Simulation summary

- α-WO3 (No. 129), under uniaxial strain of +0.75% in the [001] direction: PBEsol average Poisson strain -0.129 %
- Al2O3 (No. 160), under uniaxial strain of -0.75% in the [11-20] direction: PBE average Poisson strain 0.250 %
- 4H-SiC, under uniaxial strain of +1% in the [0001] direction: PBE average Poisson strain -0.083 %
- scheelite-type NaLaW2O8 (No. 82), under uniaxial strain of +1% in the [001] direction: PBE average Poisson strain -0.212 %
- ScInO3 (R32), +0.5% uniaxial strain along [1-100]: PBEsol average Poisson strain -0.177 %
- Li2Si (No. 166), under uniaxial strain of -1% in the [0001] direction: PBEsol average Poisson strain 0.092 %
- LaCrO3 (No. 167), under uniaxial strain of +0.75% in the [0001] direction: PBEsol average Poisson strain -0.217 %
- SnReS4 (No. 187), under uniaxial strain of +3% in the [1-100] direction: PBE+D3(BJ) average Poisson strain -0.966 %
- ordered ZnS0.75Se0.25 (No. 156), under uniaxial strain of -1% in the [0001] direction: LDA average Poisson strain 0.266 %
- MnCoNi6 (No. 123), under uniaxial strain of +1.5% in the [001] direction: PBE average Poisson strain -0.519 %
- Ge3SiC (R3m), -1% uniaxial strain along [0001]: PBEsol average Poisson strain 0.207 %
- MgAl (No. 166), under uniaxial strain of +1.5% in the [1-100] direction: PBEsol average Poisson strain -0.297 %
- ordered W0.75Mo0.25O3 (No. 107), under uniaxial strain of +1.6% in the [001] direction: r2SCAN average Poisson strain -0.245 %
- In3GaTe2Se2 (P3m1), -0.5% uniaxial strain along [1-100]: PBE+D3(BJ) average Poisson strain 0.123 %
- HfV4C3 (No. 194), under uniaxial strain of +1% in the [0001] direction: r2SCAN average Poisson strain -0.198 %
- Pb2TiSnO6 (No. 99), under uniaxial strain of -0.5% in the [001] direction: PBEsol average Poisson strain 0.150 %